- CdHgZnSe3 in P3m1: PET-OMat-S (machine-learned potential) G_VRH 17.69 GPa, Young's modulus (Voigt–Reuss–Hill average) 47.03 GPa, C11 71.46 GPa, C12 32.09 GPa, C13 30.54 GPa, C33 84.32 GPa
- Ga2AlAs3 in I-4m2: DFT-PBEsol G_VRH 41.82 GPa, Young's modulus (Voigt–Reuss–Hill average) 104.7 GPa, C11 133.8 GPa, C12 26.06 GPa, C13 51.01 GPa
- ordered Si0.5Ge0.5 in P6_3/mmc: MACE-MPA-0 (machine-learned potential) G_VRH 21.51 GPa, Young's modulus (Voigt–Reuss–Hill average) 59.00 GPa, structural energy difference relative to the Imm2 form 337.5 meV/atom, isotropic Poisson ratio (VRH) 0.371, longitudinal sound velocity vl (polycrystalline) 4.809 km/s, transverse elastic wave velocity in the polycrystal 2.174 km/s
- ZrNbN2 in Pmm2: PET-OMAD-S (machine-learned potential) G_VRH 156.7 GPa, Young's modulus (Voigt–Reuss–Hill average) 391.9 GPa, isotropic Poisson ratio (VRH) 0.251, longitudinal sound velocity vl (polycrystalline) 7.778 km/s, transverse elastic wave velocity in the polycrystal 4.487 km/s, Debye characteristic temperature from elastic data 660.6 K